Computed values

Q: What does HISS give for P replacing Se (4-fold site) in rhombohedral Fe$_3$Se$_4$ (R$\bar{3}$) (site fraction 1/16)?
A: The total magnetic moment per cell is 31 μB and the largest on-site spin moment is 3.033 μB.

Task: estimate the DFT (LDA) result for Si replacing Al (site 2 of 3) in rhombohedral In$_2$Ga$_2$Al$_3$N$_7$ (R3m) (Si doping level: 16.7%) (remark: doubtful).
Answer: total magnetic moment per cell 0.000 μB and largest on-site spin moment 0.000 μB

Task: estimate the DFT (LDA) result for Ag replacing Sr in scheelite-type SrMoO$_4$ (I4$_1$/a) (site fraction 1/4).
Answer: total magnetic moment per cell 1 μB and largest on-site spin moment 0.370 μB

Task: estimate the DFT-r2SCAN result for a neutral Ge-site vacancy (site 8 of 11) in monoclinic Ge$_{11}$Si$_5$ (Cm) (calculated in a cell of 48 atoms) (remark: doubtful).
Answer: total magnetic moment per cell 0.222 μB and largest on-site spin moment 0.046 μB

Q: What does HSE03 give for the point defect V(Na)^{×} in trigonal Na2RuF6 (P-31m) (supercell size: 27 atoms)?
A: The total magnetic moment per cell is 7 μB and the largest on-site spin moment is 1.546 μB.

Q: What does AK13 give for N replacing O (site 2 of 3) in monoclinic Sr$_2$TiPbO$_6$ (P2$_1$/c) (site fraction 1/24)?
A: The total magnetic moment per cell is 1 μB and the largest on-site spin moment is 0.608 μB.

Task: estimate the DFT-PBEsol result for a neutral Ag-on-Zn antisite in Ag2ZnCl4 (I-4) (35-atom cell).
Answer: total magnetic moment per cell 0.988 μB and largest on-site spin moment 0.150 μB

Task: estimate the DFT-HSE06 result for Bi replacing Ge (site 2 of 2) in rhombohedral MgSnGe$_2$O$_6$ (R3) (site fraction 1/8) (remark: doubtful).
Answer: total magnetic moment per cell 1 μB

Task: estimate the PBEsol+D3(BJ) result for neutral Cl on the Au site in tetragonal Rb$_2$CuAuCl$_6$ (I4/mmm) (calculated in a cell of 40 atoms) (remark: doubtful).
Answer: total magnetic moment per cell 0.384 μB and largest on-site spin moment 0.127 μB

Task: estimate the SCAN+rVV10 result for Ba substituting for Rb in RbKC2 (Pnma) (1 in 8).
Answer: total magnetic moment per cell 0.999 μB and largest on-site spin moment 0.083 μB

Task: estimate the r2SCAN+rVV10 result for neutral F at an interstitial site in rhombohedral KBa$_2$O$_6$I (R$\bar{3}$) (calculated in a cell of 30 atoms).
Answer: total magnetic moment per cell 1 μB and largest on-site spin moment 0.516 μB

Q: What does r2SCAN+D3(BJ)-ATM give for a neutral Cl-site vacancy (4-fold site) in triclinic KGeCl$_3$ (P$\bar{1}$) (calculated in a cell of 30 atoms)?
A: The total magnetic moment per cell is 1 μB and the largest on-site spin moment is 0.217 μB.

Task: estimate the DFT-PBEsol result for F replacing O (4-fold site) in rhombohedral SrNi$_2$V$_2$O$_8$ (R$\bar{3}$) (site fraction 1/32) (remark: doubtful).
Answer: total magnetic moment per cell 0.138 μB and largest on-site spin moment 1.329 μB

Q: What does DFT-HSE06 give for Co replacing Cu in orthorhombic Cu$_2$FeGeSe$_4$ (Fmm2) (site fraction 1/8)?
A: The total magnetic moment per cell is 2 μB and the largest on-site spin moment is 3.421 μB.

Q: What does LDA+U give for Cs replacing Rb in perovskite RbUO$_3$ (site fraction 1/7)?
A: The total magnetic moment per cell is 7 μB and the largest on-site spin moment is 0.859 μB.

Task: estimate the r2SCAN+D3(BJ) result for P replacing S in orthorhombic GaSF (Pnnm) (site fraction 1/8).
Answer: total magnetic moment per cell 1 μB and largest on-site spin moment 0.501 μB